DFT results

- amorphous SiO<sub>2</sub>/amorphous InGaZnO<sub>4</sub> heterostructure, O atom (bonded to 1 H at 1.03 Å and 2 Si at 1.72 to 1.74 Å; bonded to the added H; 3.4 Å into the amorphous SiO2 from the interface) at interstitial H (charge +1; 4.1 Å into the amorphous SiO2 from the interface) in a stack: hybrid DFT (HSE06) (remark: one small model of the interface) q_O (IAO, ground state) -0.77 e
- Ta in Im-3m, random distribution of Ag on the Ta sublattice, defect-to-lattice-site ratio 3.0:100: DFT-PBEsol ρ<sub>calc</sub> 17.0 g/cm^3, volume change relative to the perfect crystal with the same number of lattice sites (uncertainty at least 0.5 percentage points) -0.2 %
- Aurivillius-phase SrBi<sub>2</sub>Ta<sub>2</sub>O<sub>9</sub> in Cmc2<sub>1</sub>, substitutional Ir on the Ta site: r2SCAN with HSE06 band edges (remark: spin-orbit coupling matters here, and is left out; less sure for a partly filled d or f shell; the carriers may be the host's own; a charge may not be stable; the host's gap is unsure) ε(3+/2+) − E<sub>v</sub> 0.65 eV, E<sub>c</sub> − ε(3+/2+) 3.11 eV
- clean TiN(100) slab, surface Ti atom (bonded to 5 N, and to O and Al of the adsorbate; 0.1 Å below the adsorbate-free surface's top heavy atom) beside the adsorbed product of the step AlMe2(OiPr) → AlMe(OiPr)* + Me*, at a coverage of 0.86/nm²: RPBE ΔSCF on r2SCAN+rVV10 geometries (remark: its lab check passed, but had no case like this; the program warned about the relaxation's electronic state; its calibration, in a metal, may not carry over; the product may have lower forms) Ti 2p3/2 binding energy (referenced to the Fermi level, calibrated to one measured line) 454.52 eV
- amorphous oxide of Ga and Zn in the atomic ratio 1:2, O atom (neighbours Ga at 1.84 Å (which has 4 O), Zn at 1.87 Å (4 O), Zn at 1.99 Å (4 O); 2.63 Å from the defect) at an O vacancy (charge +2; the missing O was bonded to 1 Ga and 2 Zn; nearest metals Zn at 2.1 Å, Ga at 2.5 Å, Zn at 2.5 Å, Ga at 2.6 Å and Ga at 3.7 Å), broadening of 1 eV, energy axis shifted so the ZnO peak matches experiment: r2SCAN with a full core hole (remark: such values missed their lab check; a learned potential made the glass) rising-edge energy at 0.25 Mb in the O K-edge absorption spectrum 532.25 eV, intensity-weighted mean energy of the O K-edge absorption (528–548 eV) 538.64 eV, position of the 1st of 3 absorption peaks at the O K edge 533.7 eV, O K-edge XAS peak position (peak 2 of 3) 536.7 eV, energy of the 3rd of 3 absorption maxima at the oxygen K edge 544.3 eV
- Mo substituting for W at the (211) twin boundary in C11b WSi2, one solute atom per 0.85 nm²: DFT (r2SCAN) (remark: not checked against measurements) change in Griffith work of interfacial separation per solute atom (Rice-Wang, negative if embrittling), solute at the energetically preferred site on either fracture surface -0.13 eV, areal change in separation energy caused by the solute, for the most favorable site on either fracture surface -0.02 J/m2, solute segregation energy to the free surface of WSi<sub>2</sub>, substitutional bulk reference, most favourable site on either fracture surface (negative favours segregation) -0.16 eV
- dissociation of Mo(N(CH<sub>3</sub>)<sub>2</sub>)4* into Mo(CH<sub>3</sub>NCH<sub>2</sub>)(N(CH<sub>3</sub>)<sub>2</sub>)3* and H* on Mo(110) with 14.3 preadsorbed Zn atoms per nm², 1.75 nm² of surface per periodic cell: RPBE//rev-vdW-DF2 (remark: the barrier may be too high, as the path starts above the reactants' lowest state) E<sub>a</sub> from the adsorbed reactant 3.18 eV, transition-state energy referenced to the vapour-phase reactant 3.06 eV
- N(Si)2(Ga) dangling-bond defect near the interfaces of Si<sub>3</sub>N<sub>4</sub> with the polar faces of GaN, 1.3 Å inside the a-Si<sub>3</sub>N<sub>4</sub> layer, measured from interface 1 with the Ga-face (0001) of GaN: HISS (remark: one site in one model; the carrier is trapped on other atoms nearby; involves a charge at which the stack's own anions bond to each other; the same calculation in HSE06 missed its lab check) effective correlation energy U_eff at charge state 0 0.30 eV
- polar orthorhombic HfO<sub>2</sub> in Pca2<sub>1</sub>, substitutional Si on the Hf site paired with an O vacancy, charge -1, spin 1/2, on the O site with 3 Hf at a mean 2.10 Å, about C1 symmetry, nucleus: O with 3 Hf at 2.08 to 2.12 Å, 2.73 Å from the atom with the most spin: r2SCAN on HSE06 geometries (remark: the electron may be partly the host's own; in a test radical the isotropic part was over 25% off the all-electron value) ¹⁷O Fermi contact term -31.6 MHz, anisotropic part b of the ¹⁷O hyperfine interaction (A∥ = a<sub>iso</sub> + 2b) -3.65 MHz
- the intermediate in the aqueous oxidation of the Si-Si bond of Si(OH)3-Si(GeH3)3 (a cluster model of SiGe) by HO2⁻, 3 further explicit waters, etchant at 1 mol/L, multistep oxidation; at this point: adduct: ωB97M-V/SMD//B3LYP-D4 Wiberg bond order between the central Si and the leaving Si 0.78, IAO net charge q(Si) of the central atom 1.56 e, IAO charge q(Si) of the leaving atom -0.13 e
- monoclinic ZrO2 in P21/c, Cl on O's site next to La on Zr's site, charge +1, spin 1/2, on the O site with 3 Zr at a mean 2.09 Å, about C1 symmetry, nucleus: Zr with 7 O at 2.06 to 2.26 Å, 2.26 Å from the atom with the most spin: hybrid DFT (HSE06) (remark: this charge is never the stable one; the isotropic part lacks core polarization) axial hyperfine parameter b of ⁹¹Zr (defined by A∥ = a + 2b) 0.37 MHz
- amorphous oxide of In and Ga in the atomic ratio 3:1, O atom (bonded to 2 In and 2 Ga; 3.94 Å from the defect) at interstitial H (charge -1; as H on metal; nearest metals Ga at 1.7 Å, In at 2.3 Å, Ga at 2.9 Å, Ga at 3.2 Å and In at 3.3 Å): HSE06 on r2SCAN geometries (remark: such values missed their lab check; a learned potential made the glass; usually not the lowest form at this charge) C_Q(¹⁷O) -2.53 MHz
- bare W(110), band of the rock of CH3 bonded to Si (mixed with the rock of CH3 bonded to Si and W; the higher in wavenumber of 2 such; one mode per cell) at the reacting site after the step SiMe3(NMe2) → SiMe3* + NMe2*, 1.1 nm² cell: r2SCAN+rVV10 (remark: such values missed their lab check in r2SCAN+rVV10; the product may have lower forms) harmonic vibrational wavenumber ν̃ 817 1/cm, harmonic frequency with H replaced by D 657 1/cm
- ZrSi<sub>2</sub> in Cmcm, isolated [001] nanowire with a diameter of 0.84 nm, made, 12 atoms/cell, cell formula Zr<sub>4</sub>Si<sub>8</sub>: PBEsol on rescaled r2SCAN geometries (remark: this method missed its lab check on elements' work functions) work function Φ 3.97 eV
- substitutional fluorine impurity (F_O) in amorphous In-Ga-Zn-O of composition In:Ga:Zn = 1:1:2: HISS (remark: a learned potential made the glass; not checked against measurements) standard deviation over sites of the Fermi level, counted upwards from the conduction band minimum, at which the ion takes two electrons and parts into a neutral O vacancy and a distant ion (charge +1) 0.24 eV
- pristine Ru(0001) slab, band of the antisymmetric N-C stretch of CH3 bonded to N (mixed with the rock of CH3 bonded to N; one mode per cell) at the reacting site before the step NMe2* → MeN=CH2* + H* (earlier: NMe2 is adsorbed alone), cell covering 1.0 square nanometres: DFT-PBEsol (remark: such values missed their lab check in r2SCAN+rVV10) harmonic vibrational wavenumber ν̃ 1127 1/cm